Simulation summary

1. LaAs2 (space group P21/c), (120)-oriented surface: GGA-PBEsol electron work function 3.68 eV
2. K3Al12O4N10 (space group I-42m), (001)-oriented surface: r²SCAN+rVV10 electron work function 2.38 eV
3. LiRe2Al (space group F-43m), (110)-oriented surface: r²SCAN electron work function 4.31 eV
4. Pd2HfGa (space group P63/mmc), (20-23) surface: GGA-PBEsol electron work function 4.26 eV
5. Ba5Ge3 (space group P4/ncc), (102)-oriented surface: GGA-PBEsol electron work function 2.41 eV
6. MgIr2Al (space group Fm-3m), (110)-oriented surface: r²SCAN electron work function 4.60 eV
7. Sc5HfN5 (space group C2/m), (010) surface: r²SCAN+rVV10 electron work function 2.39 eV
8. BiTe2 (space group P-3m1), (01-11)-oriented surface: rev-vdW-DF2 electron work function 4.62 eV
9. Sc2SiAs (space group I41/amd), (001)-oriented surface: r²SCAN electron work function 4.33 eV
10. HfVP (space group Pnma), (001)-oriented surface: r²SCAN electron work function 4.04 eV
11. ScMo3 (space group Fm-3m), (210)-oriented surface: r²SCAN electron work function 3.50 eV
12. Ti3NbTc4 (space group I4/mmm), (101)-oriented surface: r²SCAN electron work function 4.05 eV